DFT results

r2SCAN meta-GGA predicts that Sr₂ZrIrO₆ in P2₁/c has a crystallographic density D_x of 7.06 g cm⁻³. r2SCAN meta-GGA predicts that Zn2(TeO3)F2 in Pnma has a principal EFG component V_zz at the F site of -5.49 ×10²¹ V/m² and a F quadrupolar asymmetry parameter η_Q of 0.50. r2SCAN+rVV10 predicts that RbTlS₅ in Cm has a splitting of the top two valence bands of 0.38 eV. HSE06 hybrid DFT gives RbGd₃F₁₀ in P6₃mc a calculated direct band gap of 9.20 eV. r2SCAN meta-GGA gives SrPtZn in Pnma a C44 of 44.0 GPa, a C55 of 32.8 GPa and a C66 of 29.4 GPa. r2SCAN meta-GGA predicts that Rb3Dy2HoO6 in C2/m has a conduction-band density-of-states effective mass of 1.3 m_0, a CB effective density of states at 300 K of 3.7e+19 cm^-3, an energy difference between the first and second conduction bands of 0.90 eV, a m_h of 2.3 m_0, a hole density-of-states effective mass of 6.7 m_0 and an effective DOS N_v (T = 300 K) of 4.3e+20 cm^-3. r2SCAN meta-GGA gives FeSeS in Pmn2₁ a C11 of 272 GPa, a C12 of 40.2 GPa, a C13 of 89.5 GPa, a C22 of 351 GPa, a C23 of 40.7 GPa and a C33 of 278 GPa. r2SCAN shifted to the HSE06 gap gives CdZn₃Al₈S₁₆ in R3m a static refractive index n(0) of 2.39, an optical dielectric constant of 5.73, a RI at 589 nm of 2.48, a long-wavelength Δn of 0.000, a birefringence at 589 nm of 0.000 and an Abbe value of 22. r2SCAN+U predicts that Na3Cr2VO6 in C2/m has a μ_0M of 0.38 T. r2SCAN meta-GGA predicts that Y₃Pt₂Ag in Cmmm has an absorption cross section per unit volume of a small sphere in water from 400 to 700 nm of 30 μm²/μm³ and an absorption cross section per unit volume of a small sphere in water from 700 to 1350 nm of 7.7 μm²/μm³. r2SCAN+U gives MnPaSi2O8 in I-4m2 a NN Si–O separation of 1.61 Å, a NN Mn–O separation of 2.11 Å and a NN Pa–O separation of 2.14 Å. r2SCAN meta-GGA predicts that Sr₄CdTl₃ in I4/mmm has an Im ε_inter at ħω = 3 eV of 4.4 and an Im ε_inter at ħω = 5 eV of 4.8. r2SCAN+U shifted to the HSE06 gap predicts that FrMo₃O₈ in P3̄m1 has a refractive index perpendicular to the c axis at 589 nm of 2.29 and a refractive index along the c axis at 589 nm of 2.14. r2SCAN meta-GGA predicts that Ba₅(AsO₄)₂(SO₄)S in Pm has an E above hull of 16 meV per atom, an atomization energy per atom of 5.14 eV atom⁻¹ and a crystallographic density D_x of 4.85 g cm⁻³. r2SCAN meta-GGA predicts that Na₄Pu₃AsS₈ in R3̄m has an electron effective mass m* of 9.40 m_0. r2SCAN meta-GGA predicts that Cu₁₃Ge₂ in P1̄ has a copper 3d density of states at the Fermi energy per eV per copper atom of 0.088, a germanium 4s density of states at the Fermi energy per eV per germanium atom of 0.085 and a germanium 4p density of states at the Fermi energy per eV per germanium atom of 0.37.